DFT results

At the r²SCAN level, a bismuth atom occupying a zinc lattice site (Bi$_\text{Zn}$) in zinc-blende ZnSe shows a Bader charge of the Bi atom in charge state +1 of 1.11 e. According to r²SCAN+rVV10, a neutral Bi atom on Sb's site in bare InSb(110) surface (surface supercell of 1.80 nm²) has a Bader charge of the Bi atom in the top atomic layer of -0.29 e, a Bader charge of Bi in the second atomic layer of -0.44 e, a QTAIM charge of the Bi atom in the third atomic layer of -0.45 e, a Bader charge of Bi in layer 4 of -0.44 e and a q(Bi) from Bader partitioning, layer 6 of -0.44 e.